Formula; Space group; Method; AFQMC cohesive energy [eV/atom]; Relative correlation contribution to the cohesive energy [%]; measured
In2Ti2O7; C2/m; AFQMC on cohesion (with the RPA's size correction); 5.64; 42; -
SrSiF₆; R-3m; AFQMC on cohesion (with the RPA's size correction); 5.245; 25; -
CaMgS2; R-3m; AFQMC on cohesion (with the RPA's size correction); 4.418; 29; -
K₂BeS₂; Ibam; AFQMC on cohesion (with the RPA's size correction); 3.623; 31; -
BaCuTeF; P4/nmm; AFQMC on cohesion (with the RPA's size correction); 4.312; 36; -
Rb₂Ba₂O₃; C2/m; AFQMC on cohesion (with the RPA's size correction); 3.95; 46; -
scheelite-type ZrGeO₄; -; AFQMC on cohesion (with the RPA's size correction); 6.385; 36; -
CdAs₂O₆; P-31m; AFQMC on cohesion (with the RPA's size correction); 4.112; 56; -
Sr₂BeN₂; I4/mmm; AFQMC on cohesion (with the RPA's size correction); 4.243; 43; -
Li₂BaGeSe₄; I-42m; AFQMC on cohesion (with the RPA's size correction); 3.803; 36; -
NaCl-type SrO; -; AFQMC on cohesion (with the RPA's size correction); 5.22; 36.2; cohesive energy = 1002 kJ/mol (heats of formation)
calcite-type GaBO₃; R-3c; AFQMC on cohesion (with the RPA's size correction); 5.84; 31.4; -